First-principles data

Crystal & Symmetry & System & Functional & Remark & Result & observed \\
\hline
AuCu3Sn4 & P2/m & +1.6% biaxial strain in the (001) plane, other dimensions held & PBE & doubtful & energy relative to the unstrained structure 4.441 meV per atom & - \\
cinnabar mercuric telluride & - & - & PBE & - & enthalpy of formation -0.11 eV per atom & HgTe (F-43m): formation enthalpy = -33.9 kJ/mol (298 K) \\
rhombohedral Ba1 Pb1 S2 & R$\bar{3}$m, #166 & uniaxially strained by -3% along [11$\bar{2}$0] & HSE06 & - & computed electronic band gap 2.47 eV & - \\
orthorhombic Co3 Ni1 Si8 & Cmmm, #65 & - & PBE & - & electronic DOS in a window of about ±0.4 eV centered on the Fermi energy 0.270 states/eV per atom & - \\
Pd2NiSi6 & Immm & - & MACE-MPA-0 (machine-learned potential) & - & frequency of the lowest Γ-point optical mode (negative values denote imaginary frequencies) 52.09 cm-1 & - \\
orthorhombic Mg1 Pb1 & Pmma, #51 & - & MACE-MPA-0 (machine-learned potential) & doubtful & V/N 26.2 Å3/atom & - \\
tetragonal O4 Ta1 Ti1 & I$\bar{4}$m2, #119 & - & PBEsol & - & net magnetization 0.13 μ_B/atom & - \\
hexagonal Ag3 Al2 In3 & P$\bar{6}$m2, #187 & - & PET-MAD-S 1.6 (machine-learned potential) & - & V/N 20.2 Å3/atom & - \\
parascandolaite (potassium magnesium trifluoride) & - & biaxially strained by +3% in the (001) plane & PBEsol & - & energy relative to the unstrained structure 9.501 meV per atom; mean in-plane normal stress in the tension-positive convention 3.984 GPa & - \\
monoclinic Ge1 Nb1 Si5 W2 & Cm, #8 & - & PBEsol & - & electronic DOS in a window of about ±0.2 eV centered on the Fermi energy 0.259 states/eV per atom & - \\
TiCoGe & P-62m & - & PBEsol & - & net magnetization 0.00 μ_B/atom & - \\
orthorhombic F1 Nb1 P1 & Cmmm, #65 & uniaxially strained by -3.6% along [010] & PBEsol & - & length of lattice vector a 7.681 Å; lattice parameter b 8.881 Å; unit-cell parameter c 2.747 Å; ρ 5.064 g/cm^3; average nearest-neighbor distance ⟨d$_{NN}$⟩ 2.248 Å; shortest center-to-vertex distance in the Nb coordination polyhedron 2.166 Å & - \\